compound & symmetry & case & theory & remark & result \\
\hline
SnGeBi4Te8 & Cm & freestanding sheet, number of layers: 1 & PBE+D3(BJ) & doubtful & E_vac − E_CBM 4.8 eV \\
Remeika phase La3Co4Sn13 & - & neutral missing Sn atom (12-fold site), 40 atoms/cell & PBEsol & - & N(E) within ~0.4 eV of EF 0.399 states/eV per atom \\
PdNiGeSi & Pmc21 & (010) surface, 11.9 Å film & r²SCAN & - & N(E) within ~0.2 eV of EF 0.432 states/eV per atom \\
InGaPAs & R3m & (11-20) surface, 8.3 Å film & PBE & - & average nearest-neighbor distance ⟨dNN⟩ 2.440 Å; film thickness t from the outermost nuclear positions 6.804 Å; closest atom–atom distance 2.345 Å \\